DFT results

Task: estimate the r²SCAN+rVV10 result for Zn substituting for Sn (6-fold site) in LaRuSn3 (space group I4mm) (1 in 15).
Answer: density of states within about 0.4 eV of the Fermi level 0.459 states/eV per atom

Q: What does r²SCAN give for the (010) facet of Rb2NaMnO4 (space group #11) (5.9-Å-thick slab)?
A: The electron affinity is 1.52 eV.

Task: estimate the rev-vdW-DF2 result for Sn2PtSe6 (space group #162).
Answer: electron effective mass 0.41 electron masses

Task: estimate the r²SCAN result for the (10-10) facet of Mg3La3IrPd2 (space group #189) (19.4-Å-thick slab).
Answer: density of states within about 0.2 eV of the Fermi level 0.705 states/eV per atom

Q: What does WC give for AuAg2In (space group #119) (remark: doubtful: it includes the strain energy of another functional's geometry)?
A: The formation energy is -0.12 eV per atom.

Q: What does LDA give for Al2B4N5P (space group R3)?
A: The electron effective mass is 0.78 electron masses.

Task: estimate the MS-B86bl result for a P dopant on a Bi site (P_Bi) in BaZn2Bi2 (space group #139) (25% P doping) (remark: doubtful).
Answer: density of states within about 0.4 eV of the Fermi level 0.284 states/eV per atom

Task: estimate the r²SCAN+SOC result for the (10-10) facet of TiNb2Ru3 (space group #164) (15.2-Å-thick slab) (remark: doubtful: the cells may differ in a second way, such as a distortion that only some of them made, so their differences needn't come from the stated change).
Answer: work function 3.80 eV

Q: What does GGA-PBEsol give for the (101) facet of Ti3Ru2Pt (space group #123) (8.8-Å-thick slab)?
A: The surface energy is 2.61 J/m².

Task: estimate the r²SCAN result for the (001) facet of Ba2CuP2O8 (space group #12) (6.6-Å-thick slab) (remark: not the ground state).
Answer: electron affinity 4.02 eV

Task: estimate the WC result for the (100) facet of MoP2 (space group #36) (9.4-Å-thick slab).
Answer: density of states within about 0.2 eV of the Fermi level 0.645 states/eV per atom

Task: estimate the EAM (force field) result for the (110) facet of Pd2Au8Ag (space group #12) (7.8-Å-thick slab).
Answer: surface energy 1.26 J/m²

Task: estimate the r²SCAN result for Ga substituting for In (6-fold site) in LaPdIn4 (space group P21/m) (1 in 16).
Answer: density of states within about 0.4 eV of the Fermi level 0.353 states/eV per atom

Q: What does r²SCAN+rVV10 give for neutral O at an interstitial site (O_i) in Ti5Te (space group #65) (36 atoms per supercell)?
A: The density of states within about 0.4 eV of the Fermi level is 1.088 states/eV per atom.

Q: What does r²SCAN+D3(BJ) give for CdSn2I6 (space group C2/m)?
A: The electron effective mass is 0.41 electron masses.

Q: What does r²SCAN give for the (10-10) facet of Sc2Co3Al (space group #194) (4.3-Å-thick slab)?
A: The calculated band gap is 0.00 eV.

Task: estimate the HSE result for a Br dopant on a S site (Br_S) (site 1 of 3) in Ge2Sb4S3Te5 (space group #8) (1-in-9 replacement) (remark: doubtful: it includes the strain energy of another functional's geometry).
Answer: substitution energy 0.31 eV

Q: What does GAM give for the (10-10) facet of FeCo3Ni8 (space group #162) (3.7-Å-thick slab)?
A: The density of states within about 0.2 eV of the Fermi level is 1.619 states/eV per atom, the spin polarisation near the Fermi level is -80.93 % and the largest spin moment on one atom is 2.995 μB.

Task: estimate the r²SCAN result for the (11-20) facet of Hf2ZrN2 (space group #160) (8.0-Å-thick slab).
Answer: mean distance to the nearest neighbour 2.124 Å, distance between the film's outermost nuclei 6.449 Å and shortest distance between two atoms 2.010 Å

Task: estimate the GGA-PBEsol result for a (111) film of Cs2ThI6 (about 14 Å thick (on the ordered crystal's own axes), with Cl for the outermost I).
Answer: calculated smallest direct gap 3.397 eV

Task: estimate the GGA-PBEsol result for a S dopant on a C site (S_C) in Mo2GaC MAX phase (1-in-8 replacement).
Answer: density of states within about 0.4 eV of the Fermi level 0.579 states/eV per atom

Q: What does r²SCAN give for Zn2SeTe (space group #156)?
A: The lattice constant a is 4.163 Å and the lattice constant c is 27.32 Å.

Q: What does r²SCAN give for Ru4Rh3 (space group #176)?
A: The formation energy is 0.00 eV per atom.

Q: What does HSE give for a (100) thin film of Mg2ScSn3 (t_film ≈ 9 Å, surface ∥ parent {110}_tet, Cd replacing the outermost Mg)?
A: The calculated band gap is 0.00 eV.

Q: What does GGA-PBEsol give for a neutral Ga-site vacancy (V_Ga) in IrPdCuGa (space group #216) (32-atom cell, chemical potentials of the pure elements)?
A: The formation energy is 3.63 eV.

Task: estimate the HSE result for BaSrSnGeN4 (space group I-4).
Answer: hole mass (harmonic mean over directions) 1.010 m_e and energy of mixing from BaSrSn2N4 and BaSrGe2N4 in the I-4 structure 17.11 meV/atom

Q: What does r²SCAN give for the (001) facet of LuBiO4 (space group #13) (10.8-Å-thick slab)?
A: The mean distance to the nearest neighbour is 2.062 Å, the distance between the film's outermost nuclei is 10.24 Å and the shortest distance between two atoms is 2.006 Å.

Q: What does rVV10 give for a 2D form of Bi3Sb3S4Te5 (space group #1) (2L) (remark: doubtful)?
A: The ionization energy is 4.91 eV.

Task: estimate the vdW-DF3-opt2 result for a 2D form of HfZrSnS6.
Answer: electron affinity 6.10 eV

Q: What does r²SCAN give for the (001) facet of ScFeGe (space group #139) (12.5-Å-thick slab) (remark: doubtful)?
A: The magnetic moment is 0.15 μB per atom.

Task: estimate the GGA-PBEsol result for a neutral F-site vacancy (V_F) in CsHgBiF6 (space group #149) (27 atoms per supercell).
Answer: net spin moment of the cell 1 μB

Task: estimate the r²SCAN result for the (110) surface of LiZrRhSn (space group F-43m) (9.0 Å film).
Answer: mean distance to the nearest neighbour 2.641 Å, distance between the film's outermost nuclei 9.630 Å and shortest distance between two atoms 2.580 Å